Computed values

## Pd6CuBi [P4/mmm, #123], Cu(Pd)^0 (next to 2 Bi, 2 Cu and 8 Pd), 32-atom cell, chemical potentials of the pure elements
PET-MAD-S 1.6 (machine-learned potential) results
defect formation energy: 0.18 eV

## CdHgZnTe3 [P3m1, #156], V(Te)^0 (site 1 of 6), 36-atom cell, chemical potentials of the pure elements
r²SCAN results
defect formation energy: 1.85 eV